First-principles data

With G0W0@ωB97X-D3(BJ)//ωB97X-D3(BJ), we obtain for gaseous Fe(CO)3(NMe3) (name: tricarbonyl(trimethylamine)iron) (remark: not checked against measurements) an IE of occupied level 7, numbered from the top with degenerate levels merged of 11.3 eV, an IE of occupied level 8, numbered from the top with degenerate levels merged of 13.7 eV, an IE of occupied level 9, numbered from the top with degenerate levels merged of 13.8 eV, an IE of occupied level 10, numbered from the top with degenerate levels merged of 13.9 eV, an IE of occupied level 11, numbered from the top with degenerate levels merged of 13.9 eV and an IE of occupied level 12, numbered from the top with degenerate levels merged of 14.3 eV.
With G0W0@ωB97X-D3(BJ)//ωB97X-D3(BJ), we obtain for gaseous Co(C2H4) (name: (ethylene)cobalt) (remark: not checked against measurements; a ground state's spin is unsure; spin-contaminated) an IE of occupied level 7, numbered from the top with degenerate levels merged of 9.3 eV, an IE of occupied level 8, numbered from the top with degenerate levels merged of 9.9 eV, an IE of occupied level 9, numbered from the top with degenerate levels merged of 11.1 eV, an IE of occupied level 10, numbered from the top with degenerate levels merged of 11.5 eV, an IE of occupied level 11, numbered from the top with degenerate levels merged of 13.1 eV and an IE of occupied level 12, numbered from the top with degenerate levels merged of 13.2 eV.
With G0W0@ωB97X-D3(BJ)//ωB97X-D3(BJ), we obtain for gaseous Zr(NH2)3(NMe2) (name: triamido(dimethylamido)zirconium) (remark: not checked against measurements) an IE of occupied level 7, numbered from the top with degenerate levels merged of 13.0 eV, an IE of occupied level 8, numbered from the top with degenerate levels merged of 13.8 eV, an IE of occupied level 9, numbered from the top with degenerate levels merged of 15.0 eV, an IE of occupied level 10, numbered from the top with degenerate levels merged of 15.5 eV, an IE of occupied level 11, numbered from the top with degenerate levels merged of 15.5 eV and an IE of occupied level 12, numbered from the top with degenerate levels merged of 15.6 eV.
With G0W0@ωB97X-D3(BJ)//ωB97X-D3(BJ), we obtain for gaseous RuF(OH) (name: fluoro(hydroxo)ruthenium) (remark: not checked against measurements) an IE of occupied level 7, numbered from the top with degenerate levels merged of 12.0 eV, an IE of occupied level 8, numbered from the top with degenerate levels merged of 12.6 eV, an IE of occupied level 9, numbered from the top with degenerate levels merged of 13.0 eV, an IE of occupied level 10, numbered from the top with degenerate levels merged of 13.4 eV, an IE of occupied level 11, numbered from the top with degenerate levels merged of 14.4 eV and an IE of occupied level 12, numbered from the top with degenerate levels merged of 14.8 eV.
With G0W0@ωB97X-D3(BJ)//ωB97X-D3(BJ), we obtain for gaseous IrCp(CO)2 (name: dicarbonyl(cyclopentadienyl)iridium) (remark: not checked against measurements) an IE of occupied level 7, numbered from the top with degenerate levels merged of 13.8 eV, an IE of occupied level 8, numbered from the top with degenerate levels merged of 14.3 eV, an IE of occupied level 9, numbered from the top with degenerate levels merged of 14.7 eV, an IE of occupied level 10, numbered from the top with degenerate levels merged of 15.1 eV, an IE of occupied level 11, numbered from the top with degenerate levels merged of 15.6 eV and an IE of occupied level 12, numbered from the top with degenerate levels merged of 16.1 eV.
With G0W0@ωB97X-D3(BJ)//ωB97X-D3(BJ), we obtain for gaseous SiH(NHMe) (name: hydrido(methylamido)silicon) an IE of occupied level 7, numbered from the top with degenerate levels merged of 17.7 eV.
With G0W0@ωB97X-D3(BJ)//ωB97X-D3(BJ), we obtain for gaseous RuCpH(CO)2 (name: dicarbonyl(cyclopentadienyl)hydridoruthenium) (remark: not checked against measurements) an IE of occupied level 7, numbered from the top with degenerate levels merged of 13.7 eV, an IE of occupied level 8, numbered from the top with degenerate levels merged of 14.2 eV, an IE of occupied level 9, numbered from the top with degenerate levels merged of 14.6 eV, an IE of occupied level 10, numbered from the top with degenerate levels merged of 15.2 eV, an IE of occupied level 11, numbered from the top with degenerate levels merged of 15.5 eV and an IE of occupied level 12, numbered from the top with degenerate levels merged of 15.5 eV.
Calculations on gaseous FeBr(CO)2 (name: bromodicarbonyliron) with G0W0@ωB97X-D3(BJ)//ωB97X-D3(BJ) (remark: not checked against measurements; a ground state's spin is unsure) yield an IE of occupied level 7, numbered from the top with degenerate levels merged of 10.5 eV, an IE of occupied level 8, numbered from the top with degenerate levels merged of 10.7 eV, an IE of occupied level 9, numbered from the top with degenerate levels merged of 10.9 eV, an IE of occupied level 10, numbered from the top with degenerate levels merged of 11.1 eV, an IE of occupied level 11, numbered from the top with degenerate levels merged of 11.6 eV and an IE of occupied level 12, numbered from the top with degenerate levels merged of 11.7 eV.
Calculations on gaseous CoCp2 (name: bis(cyclopentadienyl)cobalt) with G0W0@ωB97X-D3(BJ)//ωB97X-D3(BJ) (remark: not checked against measurements; a ground state's spin is unsure) yield an IE of occupied level 7, numbered from the top with degenerate levels merged of 8.9 eV, an IE of occupied level 8, numbered from the top with degenerate levels merged of 9.2 eV, an IE of occupied level 9, numbered from the top with degenerate levels merged of 9.3 eV, an IE of occupied level 10, numbered from the top with degenerate levels merged of 9.5 eV, an IE of occupied level 11, numbered from the top with degenerate levels merged of 10.3 eV and an IE of occupied level 12, numbered from the top with degenerate levels merged of 12.5 eV.
Calculations on gaseous Si(O)MeF (name: fluoro(methyl)oxosilicon) with G0W0@ωB97X-D3(BJ)//ωB97X-D3(BJ) yield an IE of occupied level 7, numbered from the top with degenerate levels merged of 17.0 eV and an IE of occupied level 8, numbered from the top with degenerate levels merged of 19.1 eV.
With G0W0@ωB97X-D3(BJ)//ωB97X-D3(BJ), we obtain for gaseous WCl5(SH) (name: pentachloro(sulfanyl)tungsten) (remark: not checked against measurements) an IE of occupied level 7, numbered from the top with degenerate levels merged of 14.0 eV, an IE of occupied level 8, numbered from the top with degenerate levels merged of 14.4 eV, an IE of occupied level 9, numbered from the top with degenerate levels merged of 14.4 eV, an IE of occupied level 10, numbered from the top with degenerate levels merged of 14.9 eV, an IE of occupied level 11, numbered from the top with degenerate levels merged of 15.3 eV and an IE of occupied level 12, numbered from the top with degenerate levels merged of 15.7 eV.
Calculations on gaseous SiMe3(nBu) (name: butyltrimethylsilane) with G0W0@ωB97X-D3(BJ)//ωB97X-D3(BJ) yield an IE of occupied level 7, numbered from the top with degenerate levels merged of 13.5 eV, an IE of occupied level 8, numbered from the top with degenerate levels merged of 13.6 eV, an IE of occupied level 9, numbered from the top with degenerate levels merged of 13.7 eV, an IE of occupied level 10, numbered from the top with degenerate levels merged of 14.2 eV, an IE of occupied level 11, numbered from the top with degenerate levels merged of 14.5 eV and an IE of occupied level 12, numbered from the top with degenerate levels merged of 14.8 eV.
Calculations on gaseous Nb(NtBu)(NEt2) (name: (tert-butylimido)(diethylamido)niobium) with G0W0@ωB97X-D3(BJ)//ωB97X-D3(BJ) (remark: not checked against measurements; a ground state's spin is unsure) yield an IE of occupied level 7, numbered from the top with degenerate levels merged of 11.8 eV, an IE of occupied level 8, numbered from the top with degenerate levels merged of 11.9 eV, an IE of occupied level 9, numbered from the top with degenerate levels merged of 12.1 eV, an IE of occupied level 10, numbered from the top with degenerate levels merged of 12.5 eV, an IE of occupied level 11, numbered from the top with degenerate levels merged of 12.9 eV and an IE of occupied level 12, numbered from the top with degenerate levels merged of 13.3 eV.
With G0W0@ωB97X-D3(BJ)//ωB97X-D3(BJ), we obtain for gaseous MoO2Cl(OiPr) (name: chloro(isopropoxo)dioxomolybdenum) (remark: not checked against measurements) an IE of occupied level 7, numbered from the top with degenerate levels merged of 13.6 eV, an IE of occupied level 8, numbered from the top with degenerate levels merged of 14.3 eV, an IE of occupied level 9, numbered from the top with degenerate levels merged of 14.3 eV, an IE of occupied level 10, numbered from the top with degenerate levels merged of 14.5 eV, an IE of occupied level 11, numbered from the top with degenerate levels merged of 14.5 eV and an IE of occupied level 12, numbered from the top with degenerate levels merged of 14.7 eV.
Calculations on gaseous Se(SiMe3)F (name: fluoro(trimethylsilyl)selenium) with G0W0@ωB97X-D3(BJ)//ωB97X-D3(BJ) yield an IE of occupied level 7, numbered from the top with degenerate levels merged of 14.8 eV, an IE of occupied level 8, numbered from the top with degenerate levels merged of 14.8 eV, an IE of occupied level 9, numbered from the top with degenerate levels merged of 15.1 eV, an IE of occupied level 10, numbered from the top with degenerate levels merged of 15.2 eV and an IE of occupied level 11, numbered from the top with degenerate levels merged of 16.4 eV.
With G0W0@ωB97X-D3(BJ)//ωB97X-D3(BJ), we obtain for gaseous GeEt2Cl2 (name: dichlorodiethylgermane) an IE of occupied level 7, numbered from the top with degenerate levels merged of 13.4 eV, an IE of occupied level 8, numbered from the top with degenerate levels merged of 13.5 eV, an IE of occupied level 9, numbered from the top with degenerate levels merged of 13.9 eV, an IE of occupied level 10, numbered from the top with degenerate levels merged of 14.5 eV, an IE of occupied level 11, numbered from the top with degenerate levels merged of 15.3 eV and an IE of occupied level 12, numbered from the top with degenerate levels merged of 15.8 eV.